Computed values

When Hf6GaBi2 in P-62m, No. 189 is calculated with r2SCAN meta-GGA, the enthalpy of formation is -0.3 eV/atom.

We ran r2SCAN meta-GGA on N substituting for O in La3AlO in Pm-3m (1 in 8) and found that its substitution energy is 2.7 eV.